First-principles data

Task: estimate the HSE06@PBE result for the (11-20) surface of SbPbAsO$_6$ (#149) (film 5.2 angstroms in thickness).
Answer: calculated minimum direct energy gap 4.797 eV

Task: estimate the r2SCAN+rVV10 result for Ge2N2O (Imm2).
Answer: calculated minimum direct energy gap 3.245 eV